Computed values

Calculations on an arsenic-on-sulfur substitution (AsS) (next to 1 Ag, 2 Cr and 1 Ti) in AgCrTiS4 (I212121, #24) (1 in 16) with SevenNet-0 (machine-learned potential) (remark: doubtful) yield a substitution energy of 1.31 eV. Calculations on Sb substituting for Bi (site 2 of 2) in Sr3BiO6 (R-3) (1 in 4) with HSE06 (remark: doubtful: it includes the strain energy of another functional's geometry) yield a substitution energy of -2.76 eV. With PBEsol, we obtain for B substituting for Zn in Ba2ZnO3 (No. 15) (1 out of 4) (remark: doubtful) a substitution energy of -0.36 eV. Calculations on Ga substituting for In (next to 2 As and 2 Te) in AgIn3As2Te2 (P-4m2) (1 in 12) with SCAN+rVV10 (remark: doubtful: it includes the strain energy of another functional's geometry) yield a substitution energy of 0.11 eV. With r2SCAN+rVV10, we obtain for Pb substituting for As (next to 2 Si) in Ba3Si2As4 (C2/c) (1 in 16) (remark: doubtful: it includes the strain energy of another functional's geometry) a substitution energy of 2.05 eV. Calculations on a lanthanum-on-calcium substitution (LaCa) in CaTaAs2 (R-3m, #166) (1 in 7) with HSE06 yield a substitution energy of -0.67 eV. With r²SCAN, we obtain for a nitrogen-on-oxygen substitution (NO) in Cs2OsO2F4 (I4/mmm, #139) (1 in 8) a substitution energy of 3.87 eV. Calculations on a cadmium-on-silver substitution (CdAg) in BaScAgS2Se (Cmcm, #63) (1 in 6) with SevenNet-0 (machine-learned potential) yield a substitution energy of -0.35 eV. Calculations on a silver-on-iridium substitution (AgIr) in BaIrNiCu (R3m, #160) (1 in 8) with HSE06 (remark: doubtful: it includes the strain energy of another functional's geometry) yield a substitution energy of 0.31 eV. Calculations on an aluminum-on-sulfur substitution (AlS) in hexagonal gallium(II) sulfide (1 in 16) with rVV10 yield a substitution energy of 3.52 eV. With SOGGA, we obtain for V substituting for Mo in wolframite-type MgMoO4 (P2/c) (1 in 4) a substitution energy of 1.24 eV. Calculations on Bi substituting for Si (site 5 of 7) in Si11C (Pmm2) (1 in 44) with mBEEF (remark: doubtful: it includes the strain energy of another functional's geometry) yield a substitution energy of 1.81 eV. Calculations on an antimony-on-rhodium substitution (SbRh) in L12 TiRh3 (1 in 24) with rev-vdW-DF2 (remark: doubtful: it includes the strain energy of another functional's geometry) yield a substitution energy of 0.18 eV. Calculations on a selenium-on-chlorine substitution (SeCl) (site 2 of 2) in KLaIn2Cl6 (R3, #146) (1 in 18) with PET-OMat-S (machine-learned potential) yield a substitution energy of 2.35 eV. Calculations on a silver-on-manganese substitution (AgMn) (next to 6 Al and 6 Mn) in rhombohedral Mn5Al8 (1 in 10) with HSE06 (remark: doubtful: it includes the strain energy of another functional's geometry) yield a substitution energy of -0.41 eV. With r²SCAN, we obtain for a rhenium-on-manganese substitution (ReMn) in MnPd3Al4 (P4/mmm, #123) (1 in 4) (remark: doubtful) a substitution energy of 0.03 eV. With MACE-MPA-0 (machine-learned potential), we obtain for an arsenic-on-selenium substitution (AsSe) (4-fold site) in lanthanum sesquiselenide (P21/m, #11) (1 in 24) a substitution energy of 2.18 eV. Calculations on a germanium-on-gallium substitution (GeGa) in In3GaBi4 (P-43m, #215) (1 in 4) with HSE06 yield a substitution energy of 0.45 eV. With PBEsol, we obtain for Al substituting for Cr (4-fold site) in Cr23C6 (Fm-3m) (1 in 23) a substitution energy of 0.08 eV. Calculations on a silicon-on-titanium substitution (SiTi) in delta′-dititanium nitride (1 in 20) with PET-OMAD-S (machine-learned potential) yield a substitution energy of 2.67 eV. With r²SCAN, we obtain for a ruthenium-on-iridium substitution (RuIr) (site 2 of 3) in CrIr5 (P4/mmm, #123) (1 in 45) a substitution energy of -0.10 eV. Calculations on Y substituting for Ti (8-fold site) in Ti5Si3 (P63/mcm) (1 in 20) with r2SCAN+SOC yield a substitution energy of 2.45 eV. Calculations on a germanium-on-aluminum substitution (GeAl) in TaIrCoAl (R3m, #160) (1 in 8) with MACE-MPA-0 (machine-learned potential) yield a substitution energy of 1.49 eV. Calculations on Ge substituting for Sn in Cu2HgSnSSe3 (Cm) (1 in 4) with r2SCAN+D3(BJ)-ATM yield a substitution energy of 0.29 eV. With WC, we obtain for an arsenic-on-tin substitution (AsSn) in velikite (Cu2HgSnS4) (1 in 4) (remark: doubtful: it includes the strain energy of another functional's geometry) a substitution energy of 1.44 eV. With r²SCAN, we obtain for Sn substituting for Pt in L11 PtCu (R-3m) (1 in 16) a substitution energy of 0.27 eV. With PBEsol, we obtain for a manganese-on-niobium substitution (MnNb) in monoclinic aluminium niobate (C2/m, #12) (1 in 6) (remark: doubtful: the cell isn't fully relaxed) a substitution energy of 5.59 eV. Calculations on Ge substituting for Bi in Ba2LuBiO6 (C2/m) (1 in 4) with MS1 (remark: doubtful: it includes the strain energy of another functional's geometry) yield a substitution energy of -0.58 eV. Calculations on a tungsten-on-niobium substitution (WNb) (12-fold site) in Nb5Se4 (I4/m, #87) (1 in 15) with HSE06 yield a substitution energy of 1.37 eV. Calculations on a zinc-on-manganese substitution (ZnMn) in L10 manganese aluminum (1 in 16) with r2SCAN+rVV10 yield a substitution energy of 0.70 eV. Calculations on a sulfur-on-selenium substitution (SSe) (site 2 of 3) in HgZn2Se3 (Cc, #9) (1 in 18) with HSE06 (remark: doubtful: it includes the strain energy of another functional's geometry) yield a substitution energy of -0.04 eV. With PBEsol, we obtain for a carbon-on-boron substitution (CB) (6-fold site) in orthorhombic iron tetraboride (1 in 32) a substitution energy of 1.59 eV.